crystal & space group & functional & remark & net spin moment [μ_B/atom] \\
\hline
Ba2ZnN2 & I4/mmm & r2SCAN+rVV10 & - & 0.00 \\
GdAl3(BO3)4 & C2 & r²SCAN & the magnetic order is undecided & 0.35 \\
YWO4Cl & C2/m & r²SCAN & - & 0.00 \\
HgBeO2 & Cccm & r2SCAN+rVV10 & - & 0.00 \\
ScFe2Si2 & I4/mmm & r²SCAN & - & 0.97 \\
V3B4 & Immm & r²SCAN & - & 0.00 \\
ScMnCoSi2 & I-4m2 & r²SCAN & - & 0.72 \\
K2TiS3 & C2/c & r2SCAN+rVV10 & - & 0.00 \\
Na3VO4 & P2_1/c & r²SCAN & - & 0.00 \\
CeTaC2 & Fd-3m & r²SCAN & - & 0.00 \\
Te4O9 & R-3 & r2SCAN+D4 & - & 0.00 \\
GeNF & R-3m & r2SCAN+rVV10 & - & 0.00 \\
PdSn7F32 & P4/mmm & optB86b-vdW & - & 0.00 \\
LiAlO2 & I-42d & r²SCAN & - & 0.00 \\
ThNi2Si2 & I4/mmm & PBE & - & 0.00 \\
Rh3Si2Te4 & P2_1/c & r²SCAN & - & 0.00 \\